Computed values

## orthorhombic Y4CS2 (Cmmm)
PET-OMAD-S (machine-learned potential) results
volume: 22.0 Å³ per atom

## trigonal In3N2P (P3m1), neutral vacant In site (Vac(In)) (site 6 of 6), relative to the pure elements, supercell of 36 atoms
MACE-MPA-0 (machine-learned potential) results
formation energy: 3.35 eV

## rhombohedral FeCo2Ni2 (R-3m), (10-11) facet, 8.5 Å thick layer
PBEsol results
net magnetic moment: 1.48 μB per atom

## TaW3S3Se5 (Pm), neutral Se-on-S antisite (site 1 of 3), 24-atom cell
r2SCAN+D3(BJ) results
density of states within about 0.4 eV of the Fermi level: 0.270 states/eV per atom